Computed values

[r²SCAN] Ag5Au4Sn (No. 2): mean atoms-in-molecules (AIM) basin volume for Ag = 16.4 Å^3, mean atoms-in-molecules (AIM) basin volume for Au = 19.8 Å^3, mean atoms-in-molecules (AIM) basin volume for Sn = 18.0 Å^3